With rev-vdW-DF2, we obtain for AlHMe2 adsorbed on TiN(111), with a full layer of NH in the places of the next N (molecular adsorption, coverage 1.08 nm⁻²) (remark: an idealized termination; at best metastable, as a reacted form is lower in r2SCAN+rVV10) a shortest bond from adsorbate Al to surface N of 2.03 Å.